{"formula": "VPt2Se6", "sg": "P-3m1", "case": "on the lattice of VSn2Se6", "xc": "PBEsol", "computed Eg [eV]": 0.00}
{"formula": "rhombohedral Ba2BiSbO6", "xc": "PBE", "formation energy per atom [eV/atom]": -2.01}
{"formula": "Al4Ga2PNAs4", "sg": "C222", "xc": "GFN1-xTB (tight binding)", "G_Hill [GPa]": 31.00, "E_VRH [GPa]": 80.59}
{"formula": "Cd2MnSn2", "sg": "Imma", "xc": "PBE", "net magnetization [μB per atom]": 0.00}